At the PET-OMat-S (machine-learned potential) level, Fe2MnPtNi4 (Pmm2) (remark: not the ground state) shows a formation energy from the elements of -0.10 eV per atom.

At the PW91 level, Fe₂TaTi (No. 225) shows a N(E) within ~0.2 eV of E_F of 0.778 states/eV per atom, a mean carrier speed at the Fermi energy of 3.515 10⁵ m/s, a spin polarisation of the electronic states near the Fermi level of 63.09 % and a highest spin magnetic moment among all atomic sites of 0.634 μ_B.

At the DFT (LDA) level, Na3TaNb2O9 (Amm2) shows a formation energy from the elements of -2.95 eV per atom.

According to HSE06@PBE, ordered Mg₀.₅Zn₀.₅S₀.₅Se₀.₅ (No. 156) has a calculated bandgap energy of 2.60 eV.

According to MACE-MPA-0 (machine-learned potential), ordered PbHgS₁.₅Se₀.₅ (No. 160) has a formation energy from the elements of -0.23 eV per atom.

At the DFT-PBEsol level, RuPbO₃ (No. 221) (at 2.5 gigapascals) shows a total density of states (TDOS) at E_F of 0.615 states/eV per atom, a spin polarisation of the electronic states near the Fermi level of -1.83 % and a highest spin magnetic moment among all atomic sites of 0.603 μ_B.

At the DFT (LDA) level, Rb2DyCuCl6 (Fm-3m) shows a highest spin magnetic moment among all atomic sites of 4.722 μ_B.

According to PW91, Al₂GaSb₂As (No. 44) ((001) in-plane biaxial strain of +0.5%) has an average volume per atom of 28.0 A^3/atom.

At the DFT-PBEsol level, Pt₆CoMn (No. 99) shows a magnetization M of 0.00 μB/atom.

According to DFT-r2SCAN, Cu₂AgSb (No. 166) (at 4.5 gigapascals) has a calculated bandgap energy of 0.00 eV.

According to HSE03, InMo₃Te₃ (No. 176) has a calculated bandgap energy of 0.00 eV. In the lab, it shows a band gap of 0 eV (a metal, no gap).

At the DFT (LDA) level, SiAs2CSe5 (P3m1) (remark: doubtful) shows a N(E) within ~0.2 eV of E_F of 0.252 states/eV per atom.

At the RPBE level, WMo7N8 (Cm) (at 6 GPa) shows a N(E) within ~0.4 eV of E_F of 0.400 states/eV per atom.

According to DFT-PBE, 3R-WS2 (R3m) has a calculated bandgap energy of 0.90 eV. Experiment gives WS2 (R3m) an optical gap of 2.07 eV (3R).

According to DFT-PBEsol, VNbN₂ (No. 25) (-1.5% uniaxial deformation along [100]) has an a of 2.799 Å, a cell parameter along the b axis of 5.501 Å, a lattice parameter c of 9.851 Å, a calculated density of 7.526 g cm⁻³, an average nearest-neighbor distance of 2.097 Å and a minimum first-shell distance around Nb of 2.136 Å.

According to rev-vdW-DF2, Ge4SSe3 (Pm) (-1% biaxial strain in the (001) plane) has a calculated minimum vertical band gap of 0.826 eV.